Calculated properties

DFT-PBEsol predicts that TlNi2RhS4 (Fmm2, no. 42) (remark: the magnetic order is undecided) has a net magnetization of 0.0 μB per atom.
r²SCAN, for the best-conducting or the mean polarisation gives LuPtP (P-6m2) a lowest plasmon energy ħω_p (highest-conductivity or averaged polarization) of 16.68 eV.
DFT (r2SCAN) predicts that ScMoB4 (Cmmm, no. 65) has a net magnetization of 0.0 μB per atom.
DFT (r2SCAN) gives Fe2NiRh (I4/mmm, no. 139) a formation enthalpy of -0.1 eV atom⁻¹.
phonons alone in PBEsol, at 300 K predicts that TiRuB (P-62m, no. 189) has an electron λ_mfp(300 K) of 4.7 nm.
DFT (r2SCAN) gives langasite-type Sr3Ga2Ge4O14 a largest squared coupling factor of the longitudinal thickness mode of 0.9 %, a maximum longitudinal piezoelectric coefficient d33 of 4.3 pC/N, a highest longitudinal piezoelectric stress constant of 0.40 C/m², a max. clamped-film piezoelectric constant e31,f of 0.59 C/m², a highest longitudinal piezoelectric g constant of 43.6 mV m/N and a max. harvester FoM e31,f²/ε of 3.6 GPa.
r²SCAN+rVV10 gives NiBi6Br (C2/m, no. 12) (no spin) a crystallographic density Dx of 9.10 g/cc, a cohesive energy (E_coh) of 2.80 eV atom⁻¹ and a density of states at the Fermi energy of 0.274 per eV per atom.
r²SCAN+U gives LiNiO2 (P2_1/c, no. 14) a harmonic CV per unit volume at 298 K from r2SCAN with a Hubbard U correction of 3.77 MJ/(m³·K).
DFT (r2SCAN) predicts that In2VO5 (Pnma) (remark: the magnetic order is undecided) has a net magnetization of 0.1 μB per atom.
DFT (r2SCAN) predicts that GaGeP (Pmn2_1, no. 31) has a formation enthalpy of -0.3 eV atom⁻¹.
r²SCAN+rVV10 predicts that ThNBr (P4/nmm, no. 129) has a computed minimum direct energy gap of 3.03 eV.
DFT (r2SCAN) predicts that SrPdC3 (P6/mmm, no. 191) has an atomic volume of 15 Å³/atom.
a calculation of effective masses (r²SCAN on HSE06's structure, without spin-orbit coupling) gives PbTeO4 (C2/c, no. 15) a r2SCAN-calculated average mh* of 2.31 m₀, an electron DOS mass of 1.69 m₀, an electron effective mass in the lightest direction of 0.86 m₀, an effective electron mass mn* in the direction of largest mass of 3.85 m₀, a CB to CB+1 separation ΔE at the CBM k-point of 2.08 eV and a hole density-of-states effective mass of 4.21 m₀.
optB86b-vdW gives SbAsTe3 (P-3m1, no. 164) a computed energy gap of 0.1 eV.
DFT (r2SCAN) predicts that SrPt2P (P6_222, no. 180) has a hyperbolic bandwidth of 0.00 eV, a CIELAB chroma of 6, a CIE L* of 75, an a* (CIE 1976 L*a*b*) of 2, a b* (yellowness/blueness) of 5 and a minimum plasma energy over polarizations of 2.47 eV.
DFT (r2SCAN) predicts that Ga2GeSiS2 (P21/m) has an electron effective mass of 0.25 m₀.